hydroxylated monoclinic ZrO₂ (001) facet with 7.5 μ-OH groups per nm², surface Zr atom (bonded to 6 O, and to N of the adsorbate; 1.0 Å below the adsorbate-free surface's top heavy atom) beside the adsorbed product of the step O-H* + O-Hf(C5H5)(NMe2)2* → (O)2Hf(C5H5)(NMe2)* + HNMe2 (earlier: HfCp(NMe2)3 binds at O-H and loses NMe2 as HNMe2), 0.93 nm⁻² coverage
functional: r2SCAN+rVV10
remark: the product may have lower forms
minimum bond distance r_min(Zr–O): 2.00 Å
longest Zr–O bond length: 2.41 Å
surface–adsorbate Zr–N bond length: 2.45 Å